1. amorphous HfO2 with 6.7 OH per nm², reaction O-H* + InCp → O-In* + CpH (InCp = (cyclopentadienyl)indium) at a full inhibitor layer of (dimethylamino)trimethylsilane (bound by SiMe3(NMe2) + H* → SiC3H9* + C2H7N; 2.5 per nm²), less one molecule per cell,, 1.19 nm² cell: r2SCAN+rVV10 (remark: not checked against measurements; one patch of a glass that a learned potential made) energy of the transition state with respect to the separated reactants 0.04 eV, energy barrier with respect to the adsorbed state 0.78 eV, E_TS(inhibited) − E_TS(uninhibited), each at its best site 0.14 eV, reaction energy from the separated reactants to the adsorbed products -0.57 eV, ΔE_rxn (separated reactants → separated products) -0.07 eV